First-principles data

HSE06 hybrid DFT gives a vacancy of Sn in rutile SnO2 [P42/mnm] (charge -2, spin 1, about Ci symmetry, nucleus: Sn with 6 O at 2.04 to 2.07 Å, 3.96 Å from the atom with the most spin, mean of 2 alike) (remark: this charge is never the stable one; the isotropic part lacks core polarization) an A(¹¹⁹Sn) principal value (smallest in magnitude) of 9.26 MHz, a ¹¹⁹Sn hyperfine A-tensor eigenvalue with the second-largest absolute value of 9.86 MHz and a largest-magnitude ¹¹⁹Sn A-tensor principal component of 10.0 MHz.